Computed values

* rhombohedral Ca4AgCd3 [No. 166]: r2SCAN plasma frequency 5.07 eV, rms Fermi velocity 6.88 ×10⁵ m/s, resistivity times mean free path 14.5 ×10⁻¹⁶ Ω m², lowest plasma frequency 5.01 eV, highest plasma frequency 5.19 eV, resistivity times mean free path along best axis 14.5 ×10⁻¹⁶ Ω m²